Q: What does PBEsol+D4 give for Be₂Zn₅S₇ [R3m] (+3% biaxial (0001) strain at constant perpendicular cell length)?
A: The directional harmonic mean hole mass ⟨1/mh*⟩⁻¹ is 0.526 m0, the strain energy per atom is 18.33 meV atom⁻¹ and the average in-plane stress (tensile positive) is 5.261 GPa.

Task: estimate the EAM (force field) result for MgZrNi2 [P42/mmc].
Answer: bulk modulus B0 100 GPa